formula	case	method	remark	result
α-cristobalite SiO2(101) with 4.9 single silanols per nm²	band of the C-C stretch of CH bonded to two C and Ru (mixed with the bend of CH bonded to two C and Ru; scissor of CH2 bonded to two C; the higher in wavenumber of 2 such; one mode per cell) at the reacting site after the step Ru(chd)(CO)3 → Ru(chd)(CO)2* + CO (chd = 1,3-cyclohexadiene), 1.6 nm² cell	r2SCAN+rVV10	the product may have lower forms	⟨d⟩ of the stretching bonds 1.416 Å; Cartesian force constant of the bonded pair projected onto the bond axis 30.4 eV/Å²; participation of the named motion in the band 44 %
hydroxyl-covered monoclinic HfO2(001) with 7.6 bridged OH groups per nm²	band of the Mo-O stretch of O bonded to Mo (one mode per cell) at the reacting site after the step O-H* + O-MoO2Cl* → (O)2MoO2* + HCl (earlier: MoO2Cl2 binds at O-H and loses Cl as HCl), 1.1 nm² surface cell	rev-vdW-DF2	the product may have lower forms	⟨d⟩ of the stretching bonds 1.693 Å
amorphous InGaZnO4 with 6.9 OH per nm²	band of the symmetric Si-Cl stretch of Cl bonded to Si (mixed with the skeletal bend at Si bonded to two Cl, O and Si; the 3rd highest in wavenumber of 3 such; one mode per cell) at the reacting site before the step O-H* + O-Si(SiCl3)Cl2* → (O)2Si(SiCl3)Cl* + HCl (earlier: Si2Cl6 binds at O-H and loses Cl as HCl; SiCl3 = trichlorosilyl), 1.2 nm² cell	r2SCAN+rVV10	one small patch, and a learned potential made the glass	⟨d⟩ of the stretching bonds 2.054 Å; Cartesian force constant of the bonded pair projected onto the bond axis 14.1 eV/Å²; participation of the named motion in the band 39 %
clean p(2×2)-reconstructed Si(100) surface with asymmetric dimers	band of the Si-N stretch of N bonded to two C and Si (mixed with the N-C stretch of CH3 bonded to N; one mode per cell) at the reacting site after the step Hf(NEtMe)4 → Hf(NEtMe)3* + NEtMe*, 1.2 nm² surface cell	PBEsol	the product may have lower forms	⟨d⟩ of the stretching bonds 1.750 Å
bare α-Al2O3(0001)	band of the antisymmetric Si-C stretch of CH3 bonded to Si (mixed with the rock of CH3 bonded to Si; the lower in wavenumber of 2 such; one mode per cell) at the reacting site after the step SiMe2(NMe2)2 → SiMe2(NMe2)* + NMe2*, 1.4 nm² cell	PBEsol	other bonds also changed, which the equation doesn't show; the product may have lower forms	⟨d⟩ of the stretching bonds 1.854 Å
(0001) face of beta-Si3N4 carrying 6.0 NH2 sites and 6.0 NH sites per nm²	band of the N-H stretch of weakly hydrogen-bonded NH2 bonded to Si (one mode per cell) at the reacting site before the step N-HfCl2(NH2)* + NH3 → N-HfCl(NH2)2* + HCl (earlier: HfCl4 binds at N-H and loses Cl as HCl, then NH3 replaces the grafted group's Cl with NH2, releasing HCl), 1.5 nm² surface cell	r2SCAN+rVV10	-	⟨d⟩ of the stretching bonds 1.021 Å; Cartesian force constant of the bonded pair projected onto the bond axis 38.4 eV/Å²; H···N hydrogen bond distance 2.25 Å
adsorbate-free Ru(0001)	band of the antisymmetric Mo-Cl stretch of Cl bonded to Mo and Ru (one mode per cell) at the reacting site after the step MoCl4* → MoCl3* + Cl* (earlier: MoCl5 dissociates at its bond to Cl), 1.0 nm² surface cell	PBEsol	the product may have lower forms	⟨d⟩ of the stretching bonds 2.354 Å
GaN(10-10) with all Ga on-top sites singly occupied by OH and all N on-top sites by H	band of the symmetric Ga-N stretch of NH bonded to three Ga (7 modes per cell), 1.0 nm² surface cell	rev-vdW-DF2	-	⟨d⟩ of the stretching bonds 1.950 Å
otherwise clean Si0.25Ge0.75(001)-2×1	band of the Si-H stretch of SiH bonded to three Ge (one mode per cell) at the reacting site before the step H* + H* → H2(g) (at neighbouring atoms of two dimers in one row (Si-H and Si-H)), 2.5 nm² cell	rev-vdW-DF2	-	⟨d⟩ of the stretching bonds 1.510 Å
zinc-blende ZnS(110) slab bearing two intact H2S, one SH and one H for every three surface Zn atoms	band of the S-H stretch of hydrogen-bonded SH2 bonded to Zn (the lower in wavenumber of 2 such; one mode per cell) at the reacting site before the step S-H* + HfCl4 → S-HfCl3* + HCl, 1.2 nm² surface cell	PBEsol	-	⟨d⟩ of the stretching bonds 1.425 Å